How well do first-principles methods describe KYO2 (R-3m)?

### Lattice constant c
| source | value | notes |
|---|---|---|
| DFT-PBEsol | 18.46 Å | calculated |
| DFT-PBE | 18.77 Å | calculated |
| lab | 18.6 Å | α-NaFeO2 type |

### Lattice constant a
| source | value | notes |
|---|---|---|
| DFT-PBEsol | 3.437 Å | calculated |
| DFT-PBE | 3.479 Å | calculated |
| lab | 3.47 Å | α-NaFeO2 type |